monoclinic Zn2Fe(PO4)2·4H2O (space group P2_1/c) by r²SCAN+U => compression modulus 57 GPa
orthorhombic BaLaAgSe3 (space group Cmcm) by r²SCAN+rVV10 => bulk/shear modulus ratio 2.28, longitudinal speed of sound 3.46 km/s, shear wave velocity 1.82 km/s, Debye sound velocity vD 2.04 km/s, θD 198 K, minimum lattice contribution to the thermal conductivity 0.42 W/(m·K)
langasite Ba3Co3(TeO6)(PO4)2 by r²SCAN+U => first-neighbor distance r(P–O) 1.53 Å, first-neighbor distance r(Co–O) 1.92 Å, first-neighbor distance r(Te–O) 1.93 Å, first-neighbor distance r(Ba–O) 2.63 Å
trigonal Ba2PoI2 (space group P-3m1) by r²SCAN+rVV10 => E_f -1.95 eV per atom
orthorhombic Co2NiSi2 (space group Pmma) by r2SCAN meta-GGA => L* 78, CIELAB red-green coordinate a* 1, b* (CIELAB color) 11, C*ab 11
monoclinic Sr3Pd4Zn2 (space group C2/m) by r2SCAN meta-GGA => average Bader charge of Sr 1.36 e, average Bader charge of Pd -1.01 e, average Bader charge of Zn -0.01 e
Sc4PS4 (space group I4/m) by r2SCAN meta-GGA => principal EFG component Vzz at the Sc site 1.48 ×10²¹ V/m², EFG asymmetry parameter η at the Sc site 0.47, Sc quadrupolar coupling magnitude 7.88 MHz, position of the highest-frequency peak in the scandium NQR spectrum 1.65 MHz, principal EFG component Vzz at the P site 3.31 ×10²¹ V/m², EFG asymmetry parameter η at the P site 0.00
monoclinic Rb2Re3Se6 (space group C2/c) by r²SCAN+rVV10 => mh* along b 0.61 mₑ, mh* (⊥ ab plane) 2.9 mₑ, effective mass of holes in the a direction 14 mₑ
monoclinic Ta3Al2Si4 (space group C2) by r2SCAN meta-GGA => N(EF) with SOC 0.16 per eV per atom, cohesive energy including spin-orbit coupling 5.78 eV per atom
orthorhombic SrIrIn2 (space group Cmcm) by r2SCAN meta-GGA => N(EF) with SOC 0.51 per eV per atom
monoclinic Tb3ONSe2 (space group C2/m) by r²SCAN shifted to the HSE06 gap => refractive index in the long-wavelength limit 2.43, ε∞ 5.92, 589 nm refractive index 2.57, zero-frequency electronic birefringence Δn(0) 0.062, optical anisotropy Δn (589 nm) 0.088, Abbe's number 13
trigonal Ba6CuAg (space group P-31c) by r2SCAN meta-GGA => shear modulus G 6.1 GPa, elastic modulus (E) 15.4 GPa, negative ratio of transverse to axial strain 0.26, ρ_calc 3.83 g cm⁻³, bulk modulus B 10.9 GPa, AU 0.16
tetragonal CuGa2AsSe2 (space group I-4m2) by r2SCAN meta-GGA => band-gap shift per unit pressure 61.6 meV/GPa, theoretical volume deformation potential of the band gap aV -4.32 eV, theoretical dE_g^dir/d ln V -4.32 eV, bulk modulus B 70.1 GPa
monoclinic Ni5Cu2Ga2 (space group C2/m) by r2SCAN meta-GGA => E_f -0.16 eV per atom
tetragonal La4GaGe2 (space group I-42d) by r2SCAN meta-GGA => La 5d partial density of states at the Fermi level per eV per La atom 0.81, La 4f partial density of states at the Fermi level per eV per La atom 0.12, Ga 4s partial density of states at the Fermi level per eV per Ga atom 0.019, Ga 4p partial density of states at the Fermi level per eV per Ga atom 1.75, Ge 4s partial density of states at the Fermi level per eV per Ge atom 0.023, Ge 4p partial density of states at the Fermi level per eV per Ge atom 0.64
triclinic Rb2Sn4O7 (space group P-1) by r2SCAN meta-GGA => energy above hull (E_hull) 0.0 meV/atom, E_coh per atom 4.36 eV per atom, ρ_calc 5.49 g cm⁻³, ΔHf (incl. SOC) -1.703 eV per atom
WAl12 (space group Im-3) by r2SCAN meta-GGA (remark: metallic, and in good metals electrons carry most of the heat) => electronic thermal conductivity from the Wiedemann–Franz law at 300 K 31 W/(m·K), bulk/shear modulus ratio 1.51, longitudinal speed of sound 6.80 km/s, shear wave velocity 4.04 km/s, Debye sound velocity vD 4.47 km/s, θD 523 K, minimum lattice contribution to the thermal conductivity 1.3 W/(m·K)
NbMoCr4 (space group F-43m) by r2SCAN meta-GGA => distance between nearest chromium atoms 2.42 Å, first-neighbor distance r(Mo–Cr) 2.84 Å, first-neighbor distance r(Nb–Cr) 2.84 Å
trigonal SrMnPoO6 (space group P312) by r2SCAN meta-GGA => theoretical Eg^dir 1.91 eV, theoretical band gap with SOC 1.79 eV
orthorhombic BaPd5Ge3 (space group Cmcm) by r2SCAN meta-GGA => density of states at the Fermi energy 0.40 per eV per atom
orthorhombic CaLaNi2Pt6B2 (space group Cmmm) by r2SCAN meta-GGA => net spin moment 0.00 μ_B/atom
tetragonal LiLaOSe (space group P4/nmm) by r2SCAN meta-GGA => splitting of the top two valence bands 0.00 eV
monoclinic Ti(IO3)2F2 (space group P2_1) by r²SCAN+rVV10 => mean atomic volume 13.9 Å³ per atom
monoclinic ThB2O5 (space group C2/c) by r²SCAN shifted to the HSE06 gap => refractive index in the long-wavelength limit 1.73, ε∞ 2.98, 589 nm refractive index 1.74, zero-frequency electronic birefringence Δn(0) 0.054, optical anisotropy Δn (589 nm) 0.055, Abbe's number 61; vs expt.: ThB2O5 (monoclinic, C2/m): refractive index 1.823 (at 589.3 nm, greatest principal value, 298 K)